Formula & Space group & Case & Theory & Remark & Result \\
\hline
amorphous InGaZnO4 quenched at 270 K/ps & - & O atom (bonded to 3 In at 2.06 to 2.17 Å), quenched sample no. 5, free of defects & r2SCAN & such values missed their lab check; a learned potential made the glass & C_Q (e²qQ/h) of ¹⁷O 6.16 MHz; EFG tensor asymmetry 0.37 \\
GaPd2 & Pnma & relaxed using the r2SCAN functional, b the shortest axis and c the longest & LAK & - & ⟨v_F⟩ 6.53 ×10⁵ m/s \\